Computed values

r2SCAN meta-GGA gives Ga1 Ir2 Y2(010) [C2/c] a surface energy of 1.42 J/m2.
r2SCAN meta-GGA gives Ac1 Ga1 N1(10$\bar{1}$1) [R$\bar{3}$m] a surface energy of 1.05 J/m2.
r2SCAN meta-GGA gives Al24 Ru1 Ti7(001) [P4/mmm] a surface energy of 1.84 J/m2.
r2SCAN meta-GGA predicts that Ca1 O12 Pd3 V4(321) [Im$\bar{3}$] has a surface energy of 0.86 J/m2.